{"formula": "Si(001)-(2×1):Cl surface", "case": "band of the Ge-Cl stretch of Cl bonded to Ge (one mode per cell) at the reacting site before the step H(g) + Cl* → HCl(g) (at a surface Ge atom next to Ge), 2.4 nm² cell", "xc": "rev-vdW-DF2", "remark": "not checked against measurements", "infrared band strength per cell for out-of-plane polarisation [km/mol]": 7.5}
{"formula": "amorphous SiO2 with 4.1 OH per nm²", "case": "band of the O-H stretch of hydrogen-bonded OH bonded to Hf and Si (one mode per cell) at the reacting site after the step O-H* + HfCl4 → O-HfCl3* + HCl, 1.5 nm² cell", "xc": "DFT (PBEsol)", "remark": "not checked against measurements; one small patch, and a learned potential made the glass; the product may have lower forms", "infrared band strength per cell for out-of-plane polarisation [km/mol]": 81}